DFT results

compound  symmetry  system  theory  remark  result
Si44N62H26 model of a-SiN:H with 20% hydrogen content  -  reaction Si-N + NH3 → Si-NH2 + H-N of one molecule with one Si-N bond, attack at the Si of one SiN4 unit, 1.75 Å bond taken as typical, leaving N shared by 3 Si at 116° and 125° to this bond  rev-vdW-DF2 on r2SCAN+rVV10 geometries  barely checked against measurements; the glass is a bond-switching model; probably about 0.2 eV too low, to judge by coupled cluster on molecules; the attacked bond doesn't fully break  TS energy (relative to the isolated molecule and bare glass) 2.94 eV; energy barrier relative to the most stable pre-reaction complex at the bond 3.04 eV
gaseous SiHF2I  -  name: difluoroiodosilane  r2SCAN-D4//ωB97X-D3(BJ)  this method's mean absolute error is over its lab check's limit  vertical ionization energy 10.38 eV
beta-Si3N4  P63/m  vacancy of Si next to interstitial O, charge -3, spin 1/2, about Cs symmetry, nucleus: Si with 4 N at 1.73 to 1.75 Å, 2.86 Å from the atom with the most spin  PBEsol on HSE06 geometries  the isotropic part lacks core polarization  ²⁹Si isotropic hf coupling (Axx + Ayy + Azz)/3 0.58 MHz; anisotropic HF interaction constant b for ²⁹Si (defined by A∥ = a + 2b) -0.66 MHz
pristine TiN(100)  -  reaction Ru(dmbd)(CO)3 → Ru(dmbd)(CO)2* + CO* (Ru(dmbd)(CO)3 = tricarbonyl(2,3-dimethylbutadiene)ruthenium) at a full inhibitor layer of acetylacetone (enol) (bound by Hacac → C5H7O2* + ½ H2; 3.4 per nm²), less one molecule per cell,, at a gas pressure of 10 Pa, in a 1.78 nm² simulation cell  transition-state theory on rev-vdW-DF2//r2SCAN+rVV10  not checked against measurements; with estimated vibrations  common logarithm of the rate coefficient for the reverse process (per second) at 250 °C 2.7